With r2SCAN, we obtain for Ho4OsZn3 (Cmmm) a calculated density of 10.21 g/cm^3, a formation energy with respect to competing phases of -1 meV per atom and a DOS at E_F of 0.53 per eV per atom.